La2Pd3AgZn4 (No. 115) by r2SCAN => interband contribution to ε_2 at 0.5 eV 91, interband contribution to ε_2 at 0.75 eV 58, interband contribution to ε_2 at 1 eV 39, interband contribution to ε_2 at 1.25 eV 24, interband contribution to ε_2 at 1.5 eV 15, interband contribution to ε_2 at 2 eV 11
AcPdSi3 (No. 107) by r2SCAN => interband contribution to ε_2 at 0.5 eV 38, interband contribution to ε_2 at 0.75 eV 26, interband contribution to ε_2 at 1 eV 23, interband contribution to ε_2 at 1.25 eV 23, interband contribution to ε_2 at 1.5 eV 22, interband contribution to ε_2 at 2 eV 21